Zn2GeN2 (No. 6); r2SCAN meta-GGA; magnetic moment per atom: 0.0 μB per atom
Cu2ZrO5 (No. 2); r2SCAN meta-GGA; average volume per atom: 11 Å³/atom